crystal; space group; method; remark; enthalpy of mixing ΔH_mix from the Fm-3m end members PbS and SnS [meV atom⁻¹]
SnPbS2; P4/mmm; PBE0; doubtful: it includes the strain energy of another functional's geometry; 18.55